Simulation summary

| compound | symmetry | functional | result |
|---|---|---|---|
| CoRuPd2Si2 | P-4m2 | r²SCAN | mass per unit volume 8.730 g/cm3; mean nearest-neighbor separation 2.372 Å; Co–neighbour distance averaged over the 8 closest atoms 2.467 Å; Ru–neighbour distance averaged over the 8 closest atoms 2.467 Å |
| CdHgSSe | P3m1, No. 156 | LDA | enthalpy of formation -0.41 eV/atom |